Computed values

At the r2SCAN level, orthorhombic Cs₃RbIr₂Cl₂Br₁₀ (No. 25) (8 GPa) shows a volume per atom of 26 Å^3/atom. According to HSE06, triclinic Co₂PdSe₄ (No. 2) (P-1-ordered) has a DOS within ~0.4 eV of E_F of 0.327 states/eV per atom.